Calculations on monoclinic SbNSe (P2₁/c) with r2SCAN+rVV10 yield a pressure derivative of the band gap of -246 meV/GPa, a theoretical band gap volume deformation potential of 1.45 eV, a theoretical dE_g^dir/d ln V of 2.32 eV and a bulk modulus of elasticity of 5.9 GPa.
With r2SCAN+rVV10, we obtain for monoclinic C₄H₆S₄ (P2₁/c) a pressure derivative of the band gap of -112 meV/GPa, a theoretical band gap volume deformation potential of 1.41 eV, a theoretical dE_g^dir/d ln V of 0.97 eV and a bulk modulus of elasticity of 12.6 GPa.